Computed values

ordered BeS₀.₅Se₀.₅ [P4̄m2, tetragonal], +1% biaxial strain in the (100) plane; r2SCAN; E_strained − E_unstrained: 1.883 meV per atom; mean in-plane normal stress in the tension-positive convention: 1.977 GPa
α′-Ag3In [Pm-3m], -1% uniaxial strain along [111]; PET-OMAD-S (machine-learned potential); E_strained − E_unstrained: 0.478 meV per atom; uniaxial stress σ (positive in tension): -0.841 GPa
ordered PbS₀.₂₅Se₀.₅Te₀.₂₅ [P4/mmm, tetragonal], +0.5% biaxial strain in the (001) plane; LDA; E_strained − E_unstrained: 0.679 meV per atom; mean in-plane normal stress in the tension-positive convention: 0.781 GPa
TaPd2Ni [P4/mmm], -3.6% biaxial strain in the (001) plane; EAM (force field) (remark: doubtful: it relaxed to a cell whose proportions differ from the given one's by over 8%); E_strained − E_unstrained: 43.15 meV per atom; mean in-plane normal stress in the tension-positive convention: -14.13 GPa
TiSiC₂ [P3m1, trigonal], -1% uniaxial strain along [0001]; r2SCAN; E_strained − E_unstrained: 0.603 meV per atom; uniaxial stress σ (positive in tension): -1.638 GPa
Be3Hg2ZnS6 [P3m1], -3.6% biaxial strain in the (0001) plane; PET-OMat-S (machine-learned potential); E_strained − E_unstrained: 19.13 meV per atom; mean in-plane normal stress in the tension-positive convention: -4.610 GPa
BaAl₂Se₂Te₂ [Cccm, orthorhombic], +2% uniaxial strain along [100], other dimensions held; r²SCAN+D4+SOC; E_strained − E_unstrained: 2.954 meV per atom; uniaxial stress σ (positive in tension): 1.445 GPa
NbTi₅C₆ [P3̄m1, trigonal], +1.5% uniaxial strain along [0001]; PET-MAD-S 1.6 (machine-learned potential); E_strained − E_unstrained: 2.766 meV per atom; uniaxial stress σ (positive in tension): 5.823 GPa
PtSSe [C2/m, monoclinic], +1.2% biaxial strain in the (100) plane; rVV10; E_strained − E_unstrained: 3.307 meV per atom; mean in-plane normal stress in the tension-positive convention: 1.980 GPa
CsAgAsCl₆ [C2, monoclinic], +1% uniaxial strain along [001], other dimensions held; PBEsol; E_strained − E_unstrained: 0.162 meV per atom; uniaxial stress σ (positive in tension): 0.132 GPa
CaMg₂P₂ [P3̄m1, trigonal], -2.4% uniaxial strain along [0001]; r2SCAN; E_strained − E_unstrained: 3.877 meV per atom; uniaxial stress σ (positive in tension): -2.368 GPa
AuCd-type MoPt, -1% uniaxial strain along [001]; MEAM (force field); E_strained − E_unstrained: 1.348 meV per atom; uniaxial stress σ (positive in tension): -3.005 GPa
orthorhombic SnS [Pnma, orthorhombic], -2.25% biaxial strain in the (001) plane, other dimensions held; r2SCAN; E_strained − E_unstrained: 6.354 meV per atom; mean in-plane normal stress in the tension-positive convention: -1.850 GPa
InNbO₄ [Pnc2, orthorhombic], +2.4% biaxial strain in the (001) plane; rMS-RPBEl; E_strained − E_unstrained: 11.10 meV per atom; mean in-plane normal stress in the tension-positive convention: 6.376 GPa
Ba5Ta4O15 [P-3m1], +0.8% uniaxial strain along [1-100]; r2SCAN; E_strained − E_unstrained: 0.571 meV per atom; uniaxial stress σ (positive in tension): 1.570 GPa
GeSi₁₀C [P3m1, trigonal], -1% biaxial strain in the (0001) plane; r2SCAN; E_strained − E_unstrained: 2.699 meV per atom; mean in-plane normal stress in the tension-positive convention: -2.339 GPa